Computed values

Crystal, Space group, Theory, Hole mass in the heaviest direction [mₑ], Holes' distance to the next band at their edge [eV], "Least vertical distance from the electrons' band to the next, near its edge [eV]", "Holes' least distance to the next band, among the states near their edge [eV]", Distance from the electrons' edge to the other spin's [eV], Distance from the holes' edge to the other spin's [eV]
KS2Y, "R-3m, No. 166", r²SCAN, 4.18, 0.00, 2.38, 0.00, 0.00, 0.00